DFT results

[DFT-r2SCAN] chalcopyrite cadmium silicon diarsenide (space group I-42d), tellurium dopant on a cadmium site, 1/8 substitution: lattice parameter a = 5.964 angstrom, c-axis length = 10.92 angstrom, mean dopant-site bond length (CN = 4) = 2.929 angstrom, lattice volume change on a per-atom basis = 1.294 %